r2SCAN meta-GGA predicts that ZrSi₄ (Cmcm, orthorhombic) has an average volume per atom of 18.3 Å3/atom. DFT-LDA predicts that Ta₂ReOs (Fm-3m, cubic) (compare: elements) has a LDA equilibrium volume of 15.52 Å3/atom and a LDA-calculated formation enthalpy ΔH_f at 0 K of -0.319 eV atom⁻¹. r2SCAN+DMFT at 600 K with a fixed double counting, paramagnetic gives Fe₇CoRh₆ (R-3, rhombohedral) (double counting: fixed, bands: r2scan, kelvin: 600) a DMFT gap in the paramagnetic phase of 0.0 eV, a largest screened local moment along one axis from paramagnetic DMFT of 2.74 μ_B and a largest unscreened (instantaneous) local moment along one axis within DMFT of 2.92 μ_B. r2SCAN+rVV10 predicts that SrAu4S3 (P21/m) has a formation energy per atom of -0.64 eV atom⁻¹.